First-principles data

| Crystal | Space group | Functional | Remark | Energy of mixing from IrSbTe and CoSbTe in the P213 structure [meV/atom] |
|---|---|---|---|---|
| IrCoSb2Te2 | P2_1 | ωB97X | doubtful: it includes the strain energy of another functional's geometry | 10.41 |